Computed values

We ran HISS on an O vacancy with added H and OH near the interface of SiO2 on Si0.5Ge0.5(001) strained to Si (distance from interface 1 into the Si0.5Ge0.5: 0.3 Å) (remark: one site in one model; a lower structure may be missing; not checked against measurements) and found that its binding energy (positive if bound) relative to a free H atom and a free OH radical (charge 0 before and after) is 6.66 eV, its binding energy (positive if bound) relative to a free H atom and a free OH radical (Fermi level at the VBM of Si0.5Ge0.5) is 6.66 eV, its binding energy (positive if bound) relative to a free H atom and a free OH radical (Fermi level at mid-gap of Si0.5Ge0.5) is 6.66 eV and its binding energy (positive if bound) relative to a free H atom and a free OH radical (Fermi level at the CBM of Si0.5Ge0.5) is 6.66 eV.